{"formula": "SiH₃(ads) → SiH₂(ads) + H(ads) on the Ru(101̄1) surface", "xc": "optB88-vdW//rev-vdW-DF2", "remark": "not checked against measurements", "reaction energy E_rxn, non-interacting separate adsorbates [eV]": -0.24}